Calculations on a (110)-oriented chalcopyrite Ga2SbAs surface with r2SCAN+rVV10 yield a specific surface energy of 0.75 J m⁻².

Calculations on a (100)-oriented Ba3Bi2O6 surface [I4/mmm, No. 139] with r²SCAN yield a specific surface energy of 0.37 J m⁻².

With r2SCAN+rVV10, we obtain for the (10-14) surface of B6As [R-3m] (remark: may be polar) a specific surface energy of 2.97 J m⁻².

With r²SCAN, we obtain for a (111)-oriented CaNi4Ga8 surface [I4/mmm, No. 139] (spin polarisation off) a specific surface energy of 1.18 J m⁻².

With r²SCAN, we obtain for a (10-11)-oriented Ta2GeC surface [P6_3/mmc, No. 194] a specific surface energy of 2.23 J m⁻².

Calculations on a (01-11)-oriented Mg4CdTe5 surface [P3m1, No. 156] with r2SCAN+rVV10 (remark: perhaps lowered by a distortion) yield a specific surface energy of 0.49 J m⁻².

Calculations on the (110) surface of La4PtO8 [C2/m] with r2SCAN+U+rVV10 yield a specific surface energy of 0.86 J m⁻².

Calculations on a (010)-oriented Mg2GeSiN4 surface [Pc, No. 7] with r²SCAN yield a specific surface energy of 1.92 J m⁻².

With r²SCAN, we obtain for a (001)-oriented Ba9Nb10O30 surface [P-1, No. 2] a specific surface energy of 1.14 J m⁻².

With r²SCAN, we obtain for a (310)-oriented Ta4ReAs4 surface [I4/m, No. 87] a specific surface energy of 1.32 J m⁻².

Calculations on a (22-1)-oriented HfTa11Si24 surface [C2, No. 5] with r²SCAN yield a specific surface energy of 2.27 J m⁻².

Calculations on a (100)-oriented Hf6Cu7Zn16 surface [Fm-3m, No. 225] with r²SCAN yield a specific surface energy of 1.65 J m⁻².

Calculations on the (010) facet of K2(NO2)(NO3) [Ima2, No. 46] with r²SCAN yield a specific surface energy of 0.17 J m⁻².

With r²SCAN, we obtain for a (021)-oriented WReB surface [Fmmm, No. 69] a specific surface energy of 3.30 J m⁻².

With r²SCAN, we obtain for a (11-21)-oriented Ti2Mn3Si surface [P6_3/mmc, No. 194] a specific surface energy of 2.20 J m⁻².

With r²SCAN, we obtain for a (001)-oriented La16VSi11 surface [P-4, No. 81] a specific surface energy of 0.91 J m⁻².

Calculations on a (201)-oriented GdPd3As2 surface [C2/m, No. 12] with r²SCAN yield a specific surface energy of 1.05 J m⁻².

With r²SCAN, we obtain for the (100) surface of MgNi3C [Pm-3m] a specific surface energy of 1.73 J m⁻².

With GGA-PBEsol, we obtain for a (112)-oriented Sr2PdSn6 surface [Cmce, No. 64] a specific surface energy of 0.71 J m⁻².

With r2SCAN+rVV10, we obtain for the (001) facet of LuAP (LuAP) a specific surface energy of 2.14 J m⁻².

With r²SCAN, we obtain for the (10-11) surface of Ba3MgTa2O9 [P63/mmc] (remark: may be polar) a specific surface energy of 1.16 J m⁻².

With r²SCAN, we obtain for a (11-20)-oriented Ba2SrWO6 surface [R-3, No. 148] a specific surface energy of 0.97 J m⁻².

With r²SCAN, we obtain for a (112)-oriented Al12Pb surface [I4/mmm, No. 139] a specific surface energy of 0.81 J m⁻².

With r²SCAN, we obtain for a (11-20)-oriented SnNb2(CP3O12)(PO4)3 surface [R3, No. 146] (remark: perhaps lowered by a distortion) a specific surface energy of 0.86 J m⁻².